Calculated properties

HSE12 run on TmFe2Si2 (space group I4/mmm) finished: computed band gap = 0.00 eV
DFT (PBEsol) run on YAg7Al5 (space group C2), neutral Ag-on-Al antisite (site 2 of 3), 26-atom cell, from the pure elements finished: defect formation energy = 0.31 eV
SOGGA run on Ta2PtAl3 (10-10) (space group P63/mmc, no. 194), 4.5 Å slab finished: density of states within about 0.2 eV of the Fermi level = 1.033 states/eV per atom
r²SCAN+rVV10 run on FeAsO4 (space group P-1), Mn substituting for Fe, 1 in 10 finished: substitution energy = -0.96 eV
N12 run on HfB2, slab model of the (10-11) surface, film thickness ~15 Å finished: work function = 4.03 eV
HSE06+D3(BJ) run on HfSn2S4Se2 (space group C2/m, no. 12), nanosheet, layer count 2 finished: electron affinity = 5.35 eV
r²SCAN+rVV10 run on TaWReS6, chlorine replacing sulfur (ClS) (next to 1 Re and 2 W) in a sheet, 1 of 30 replaced finished: net spin moment of the cell = 1 μB, largest spin moment on one atom = 0.607 μB
r²SCAN+SOC run on Zr5Sn3N (space group P63/mcm, no. 193), neutral zirconium self-interstitial (Zr_i), 36-atom supercell, referenced to the pure elements (remark: doubtful: it includes the strain energy of another functional's geometry) finished: defect formation energy = 5.21 eV
MS-PBEl run on delta-Pd2Al3 (space group P-3m1, no. 164), tungsten replacing palladium (WPd), 1 of 18 replaced (remark: doubtful: it includes the strain energy of another functional's geometry) finished: substitution energy = 3.88 eV
MS2 run on CrFeSi (110) (space group F-43m, no. 216), 16.8 Å slab finished: work function = 4.62 eV
DFT (PBEsol) run on Fe16Pt15Sb (space group I4/mmm) finished: density of states within about 0.4 eV of the Fermi level = 0.758 states/eV per atom, spin polarisation near the Fermi level = -36.81 %, largest spin moment on one atom = 2.896 μB
AM05 run on InGaP2 (space group R-3m, no. 166), neutral indium-on-phosphorus antisite defect (InP) (next to 1 P), simulation box of 32 atoms finished: computed gap between filled and empty levels = 0.000 eV
r²SCAN+D4 run on In2Po5 (space group C2/m, no. 12), nanosheet, layer count 2 finished: cleavage energy = 0.29 J/m2
HSE06 hybrid DFT run on La3ZnIn2 (110) (space group P4/mmm, no. 123), 5.3 Å slab (remark: doubtful) finished: density of states within about 0.2 eV of the Fermi level = 0.756 states/eV per atom
BEEF-vdW run on AlB2 (space group P6/mmm, no. 191), rhodium replacing aluminum (RhAl), 1 of 18 replaced (remark: doubtful) finished: substitution energy = 0.34 eV
DD-RSH-CAM run on KLiCd3O4 (space group Cm, no. 8) finished: computed widest gap near the Fermi level = 3.103 eV, computed gap between filled and empty levels = 3.103 eV